Simulation summary

Compound, Symmetry, System, Functional, Remark, E_f [eV/atom]
InGaS2, P-6m2, -, PBE+D4, -, -0.67
Ge2 Si1 Sn1, #156, -, PBE, doubtful: it includes the strain energy of another functional's geometry, 0.12
Bi1 In1 Se1 Te2, -, ultrathin sheet, MACE-MPA-0 (machine-learned potential), -, -0.32
Ga3 In1 Te4, #156, -, r2SCAN+D3(BJ), doubtful: it includes the strain energy of another functional's geometry, -0.41
Hf1 S4 Sn1, #14, -, PBE, -, -0.81
BiSb (bismuth antimonide), #225, -, r2SCAN, -, 0.05
Nb1 S10 Ta3, #99, -, PBE, -, -0.52
Hf1 N3 V2, #164, -, r2SCAN, doubtful: it includes the strain energy of another functional's geometry, -1.39